* FeB (Cmcm), +2.4% biaxial strain in the (001) plane, other dimensions held: r²SCAN lowest optical phonon at the zone centre (negative if imaginary) 222.0 cm⁻¹